Simulation summary

## TaC in Fm-3m, free-standing 1.16 nm thick (111) film, 9 atomic layers, both faces Ta-terminated
RPBE on rescaled r2SCAN geometries results
density of states at the Fermi level: 0.411 states/(eV atom)

## reaction Mo(CO)6(g) + 8 SiHCl3(g) → MoSi2(s) + 6 SiCl4(g) + 6 CO(g) + 4 H2(g)
optB88-vdW//rev-vdW-DF2 results
remark: this method missed its lab check, putting depositions too far uphill
electronic energy change of the reaction, ΔE: 4.11 eV
Gibbs reaction energy at 200 °C, all gases at 1 bar each: -0.17 eV
Gibbs reaction energy at 300 °C, all gases at 1 bar each: -0.96 eV
Gibbs reaction energy at 400 °C, all gases at 1 bar each: -1.74 eV

## bare TiN(100) surface, surface Ti atom (bonded to 5 N, and to N of the adsorbate; level with the adsorbate-free surface's top heavy atom; one of 3 alike) beside the adsorbed product of the step ZrCp(NMe2)3 → Zr(C5H5)(NMe2)2* + NMe2*, areal coverage of 0.86 per square nanometer
RPBE ΔSCF on r2SCAN+rVV10 geometries results
remark: its lab check passed, but had no case like this; the program warned about the relaxation's electronic state; its calibration, in a metal, may not carry over; the product may have lower forms
Ti 2p3/2 core-level binding energy (CLBE, Fermi-level reference, aligned to one measured peak): 454.83 eV

## zircon-type HfSiO4, Y at the Hf position adjacent to La at the Hf position, charge 0, spin 1, about C1 symmetry, nucleus: O with 1 Si at 1.60 Å, 1 Y at 2.29 Å and 1 La at 2.38 Å, 5.39 Å from the atom with the most spin
HSE06 results
remark: the defect's images may have set the spin's place
¹⁷O Fermi contact term: -9.58 MHz
anisotropic part b of the ¹⁷O hyperfine interaction (A∥ = a_iso + 2b): -30.3 MHz
eQV_zz/h at the ¹⁷O nucleus: -6.51 MHz
asymmetry parameter of the electric-field-gradient (EFG) tensor: 0.77
∫(ρ↑ − ρ↓) dV over the atom's Voronoi cell: 0.364 electrons
atomic s spin population ρs (PAW sphere): 0.005 electrons

## 3C-SiC in F-43m, interstitial N, net spin 0 μB at charge +1 and 1 μB at charge 0
HSE06 results
remark: the spin is unsure
(+1/0) defect level above the top of the valence band: 1.11 eV
(+1/0) defect level below the bottom of the conduction band: 1.11 eV

## SiMe4 adsorbed on bare rutile SnO2(110), coverage 0.78 per nm², reacted: split into SiC3H9 (on O) and CH3O (with O from the surface, unbound), 1 Si-C bond opened
RPBE-D3//r2SCAN+rVV10 results
remark: not checked against measurements; electrons probably enter the slab's conduction band, so it's sensitive to the cell and method; depends on the slab's thickness; other products may be lower
reactive adsorption energy E_ads vs. gas-phase adsorbate (more negative = stronger binding): -0.81 eV

## AlN, Au at the Al position, charge +2, spin 1, about C3v symmetry, nucleus: Al with 4 N at 1.87 to 1.96 Å, 3.11 Å from the atom with the most spin, mean of 3 alike
r2SCAN on HSE06 geometries results
remark: the isotropic part lacks core polarization
isotropic hyperfine parameter a for ²⁷Al: 1.88 MHz
²⁷Al dipolar hyperfine coupling b (A∥ = a_iso + 2b): 0.41 MHz

## uncharged 180-degree domain wall in monolayer PbSnS2 with the SnS structure (Pb and S below, Sn and S above), started on a row with an upper metal, two walls per 10 cells
r2SCAN+rVV10 results
remark: not checked against measurements; the wall may be at a saddle, and functionals differ widely
domain wall energy (negative if stripe domains are favored): 20.53 meV/Å
DW thickness via the steepest gradient between neighboring rows: 8.1 Å
ratio of the peak polar displacement between domain walls to that of the monodomain layer: 0.99

## amorphous GaZnO_x (Ga/Zn = 1/2), O atom (of a hydroxyl; neighbours Ga at 1.88 Å (which has 4 O), Zn at 1.96 Å (4 O); H at 0.993 Å; 0.99 Å from the defect) at interstitial H (charge +1; as a hydroxyl; nearest metals Zn at 2.4 Å, Ga at 2.4 Å, Zn at 2.5 Å, Zn at 2.7 Å and Ga at 2.9 Å)
r2SCAN with half a core hole results
remark: such values missed their lab check; a learned potential made the glass
O K-edge absorption onset shift relative to the same atom without the defect: 2.06 eV
O K-edge NEXAFS centroid shift referenced to the same atom without the defect: 1.63 eV

## reconstructed clean m-HfO2(001) surface, subsequently with O exchanged for 2 Cl (2.8 per nm²), recoil ejection of Cl from the surface, outward normal impulse on the chlorine atom, bound to the surface via 3 hafnium neighbors and recessed 2.26 Å from the highest atom, recoil energy 7.568 eV, one trajectory in a 1.06 nm² cell at 0 K
r2SCAN molecular dynamics results
local moment μ_Cl (within atomic spheres, t = 73.26 fs): 0.00 Bohr magnetons
local moment μ_Cl (within atomic spheres, t = 89.57 fs): 0.23 Bohr magnetons
local moment μ_Cl (within atomic spheres, t = 104.3 fs): 0.28 Bohr magnetons

## ScAl in Pm-3m, #221, vacancy-assisted Na migration, replacing aluminum, with an aluminum-site vacancy as its partner
r2SCAN results
remark: this method missed its lab check; the whole cell distorts, so it may depend on the cell's size; an upper bound
activation energy for diffusion with a frozen-in vacancy concentration: 2.93 eV

## gas-phase ligand-exchange reaction RuOF4 + Al(C2H5)3 → RuO(C2H5)F3 + Al(C2H5)2F
transition-state theory with Eckart tunneling on ωB97M-V//ωB97X-D3(BJ) (ωB97X-V for some structures) results
remark: not checked against measurements; overstated, as the saddle lies below the reactants
log10 P_rxn (per collision, T = 100 °C, high-pressure limit): -1.6
log10 P_rxn (per collision, T = 200 °C, high-pressure limit): -2.5
log10 P_rxn (per collision, T = 300 °C, high-pressure limit): -3.0
log10 P_rxn (per collision, T = 400 °C, high-pressure limit): -3.4

## initial intermediate in the rupture of the Si-N bond of Si(NH2)2(OH)-NHSiH3, a molecular model of silicon nitride, by the HF2⁻ anion in water, 2 further explicit waters, etchant at 1 mol/L, associative path; at this point: adduct
ωB97M-V/SMD//B3LYP-D4 results
Wiberg index of the scissile Si–N bond to the leaving group: 0.75
intrinsic atomic orbital partial charge on the central silicon atom: 1.81 e
IAO atomic charge on the departing N atom: -1.19 e
Wiberg bond index (WBI) for the new Si-F bond: 0.47

## CH2C(O)CHCCH(ad) → CH2CCHCCH(ad) + O(ad) on Al/Ir-terminated IrAl(110) precovered with 11.7 × 10¹⁴ Al atoms/cm², periodic surface cell of 1.02 square nanometres
harmonic transition-state theory on optB88-vdW//rev-vdW-DF2 results
remark: the same calculation in rev-vdW-DF2 missed its lab check on clean surfaces' barriers; the surface itself rearranges
log10 of the forward rate constant in s⁻¹ at 200 °C: 1.5
log10 of the forward rate constant in s⁻¹ at 300 °C: 3.7
log10 of the forward rate constant in s⁻¹ at 400 °C: 5.3

## third intermediate in the aqueous cleavage of the Si-N bond of Si(OH)2F-NHSiH3 (a cluster model of silicon nitride) by HF with H3PO4, 3 further explicit waters, etchant at 1 mol/L, its parts already together, associative path; at this point: adduct
ωB97M-V/SMD//B3LYP-D4 results
Wiberg index of the scissile Si–N bond to the leaving group: 0.43
intrinsic atomic orbital partial charge on the central silicon atom: 1.96 e
IAO atomic charge on the departing N atom: -0.94 e

## bare m-ZrO2(001) surface, etch step *OH + *OH → *O + H2O(g) (H2O forming from OH and a neighbouring OH; once the site has reacted with 2 HBr), in-plane supercell area: 1.07 nm2
r2SCAN+rVV10 results
remark: not checked against measurements; the initial surface may have a lower form; the product is barely a minimum; the surface is metastable, as it has a lower form
reaction energy to the adsorbed products, before desorption: 0.16 eV

## amorphous In-Ga-Zn oxide (In:Ga:Zn = 1:3:6), O atom (bonded to 2 In and 2 Zn; 2.61 Å from the defect) at an O vacancy holding one H (charge +1; as H on metal; the missing O was bonded to 3 In and 1 Zn; nearest metals In at 2.2 Å, In at 2.5 Å, Zn at 2.5 Å, In at 2.5 Å and In at 3.0 Å)
r2SCAN results
remark: such values missed their lab check; a learned potential made the glass
C_Q (e²qQ/h) of ¹⁷O: 2.61 MHz
EFG tensor asymmetry: 0.84

## a Ga vacancy near the interface of SiO2 on the polar faces of Al0.25Ga0.75N, 3.9 Å into the Al0.25Ga0.75N from interface 2, the N face, (000-1), of Al0.25Ga0.75N against SiO2, at a site bonded to 4 N
HSE06 results
remark: one site in one model; the defect moves or rebonds away from this site; this method missed its lab check
one third of the trace of the 14N hyperfine tensor A, atom with the most spin, charge state +4: 28.0 MHz

## the aqueous equilibrium [Mn(H2O)6]³⁺ + C5H7O2⁻ ⇌ [Mn(C5H7O2)(H2O)4]²⁺ + 2 H2O, ligand, in any protonation state: acetylacetonate
ωB97M-V/SMD//B3LYP-D4 with no outer waters results
remark: this method missed its lab check; the method's mean absolute error on like measurements is 9.3 log units
log K for binding at 25 °C: 33.0
standard-state reaction Gibbs free energy (25 °C): -188.6 kJ/mol

## V2AlC in P63/mmc, #194, boron trapped by the vanadium vacancy, B neighboring 3 C, incl. V vacancy formation, μ_B from B2H6 with H2 as product, μ_V from pure V
RPBE on rescaled r2SCAN geometries results
remark: not checked against measurements
energy of solution ΔE_sol (ZPE not included): 3.60 eV
heat of solution with the ZPE correction calculated in r2SCAN: 3.28 eV

## Ge, interstitial Pt, neutral charge state
HSE06 results
remark: from a small supercell, whose images affect the defect strongly; rough, as an atom is too loosely held to be harmonic
on-site spring constant k_min of platinum in the most compliant direction: 1.6 eV/Å²
Pt self-force constant in the principal direction of intermediate stiffness: 7.5 eV/Å²
maximum principal value of the onsite force-constant tensor Φii of the platinum atom: 7.5 eV/Å²

## (O2)_i in amorphous In–Ga–Zn–O (In:Ga:Zn = 2:1:1), adjacent to a void, where the 0 charge state is a spin-triplet O2 molecule with one O coordinated to In at 2.56 Å and the other to no cation
HSE06 (relaxed in HSE06) results
remark: a learned potential made the glass; not checked against measurements, and a related check on crystals missed; one site in one model
effective two-electron correlation energy (U_eff): 0.23 eV

## otherwise H-passivated (110) surface of Si, band of the Si-H stretch of SiH bonded to three Si (the lower in wavenumber of 2 such; one mode per cell) at the reacting site after the step GaCl3(g) → GaCl2* + Cl* (at two bonded surface atoms (bare Si and bare Si)), slab model with a cell area of 1.3 nm²
rev-vdW-DF2 results
remark: the product may have lower forms
harmonic vibrational frequency: 2054 cm^-1

## the gas-phase dissociation WHEt5 → WHEt4 + C2H5
PBE0-D3(BJ)//ωB97X-D3(BJ) results
remark: not checked against measurements
ΔE_diss(0 K): 1.46 eV

## reaction CO* → C* + O* on Si-terminated HfSi(210) (axes b < c < a)
harmonic transition-state theory on optB88-vdW//rev-vdW-DF2 results
remark: the same calculation in rev-vdW-DF2 missed its lab check on barriers; the surface itself rearranges
log10 of the forward rate constant in s⁻¹ at 200 °C: -2.0
log10 of the forward rate constant in s⁻¹ at 300 °C: 0.6
log10 of the forward rate constant in s⁻¹ at 400 °C: 2.4
log10 of the reverse rate constant in s⁻¹ at 300 °C, per site at unit coverages: -9.0
log10 of the reactive sticking coefficient at 300 °C: -4.0

## (Ga, Gd)-codoped w-AlN with Ga on 4.17% and Gd on 4.17% of cation sites, no applied stress, one SQS realization with cell contents Al44Ga2Gd2N48
r2SCAN results
remark: the same calculation in r2SCAN+rVV10 missed its lab check
basal-plane high-frequency permittivity ε∞,11, 3 ∥ c: 4.39
εzz^∞ (z ∥ c): 4.55

## amorphous InGaO_x (In/Ga = 2/1), O atom (bonded to 3 In; 2.97 Å from the defect) at an O vacancy (charge 0; the missing O was bonded to 2 In and 1 Ga; nearest metals Ga at 1.7 Å, In at 1.9 Å, In at 2.4 Å, In at 3.0 Å and Ga at 3.1 Å)
r2SCAN results
remark: such values missed their lab check; a learned potential made the glass
C_Q (e²qQ/h) of ¹⁷O: 6.14 MHz
EFG tensor asymmetry: 0.76

## MgCp2 adsorbed on fluorinated rutile TiO2(110), with 5.2 terminal F and 5.2 bridging F per nm², coverage 0.87 per nm², intact
r2SCAN+rVV10 results
remark: not checked against measurements; partly dissociated, with a bond stretched by over 18%; the gap nearly closes, so it's sensitive to the cell and method; depends on the slab's thickness; the surface is metastable, as it has a lower form
adsorption energy, negative when adsorption is favourable: -1.74 eV

## amorphous InZnO_x (In/Zn = 5/1), O atom (bonded to 2 In and 2 Zn; to 1 In and 2 Zn without the defect; 3.58 Å from the defect) at interstitial H (charge -1; as H on metal; nearest metals In at 1.9 Å, In at 1.9 Å, In at 3.2 Å, In at 3.2 Å and In at 3.5 Å)
LAK on r2SCAN geometries results
remark: such values missed their lab check; a learned potential made the glass; usually not the lowest form at this charge; includes a lasting rearrangement of the glass; the sign means little, as η is near 1
C_Q (e²qQ/h) of ¹⁷O: 2.85 MHz

## bare NiAl(110) surface, ordered monolayer of the carboxylic acid C9H18O2 (R-COOH → RCOO* + ½ H2, R = octyl), 3.46 × 10¹⁴ molecules/cm², 2 per cell
r2SCAN+rVV10 on rev-vdW-DF2 geometries results
remark: this kind of calculation missed its lab check; such changes were mostly too negative
ΔWF upon coating: -1.73 eV

## ZnO, Rh at the Zn position, global-minimum configuration found for each charge state
DD-r2SCAN results
remark: not checked against measurements
lowest principal elastic dipole moment at charge 0 (positive sign: defect expands the lattice): 5.5 eV
median of the three elastic dipole tensor eigenvalues for the defect with charge 0 (positive when the crystal tends to expand): 5.9 eV
largest principal value of the elastic dipole tensor in charge state 0 (positive for lattice expansion): 5.9 eV

## transition state for the abstraction channel leading to Pt(CH2)(CH3)(CO)2 + NH3 in the gas-phase reaction of Pt(CH3)2(CO)2 with NH2, doublet-state reaction
ωB97X-D3(BJ) results
magnitude of ν_imag: 1728 cm^-1
Hirshfeld partial charge summed over the first reactant's atoms: 0.08 e
integrated spin density on the atoms of reactant 1: 0.46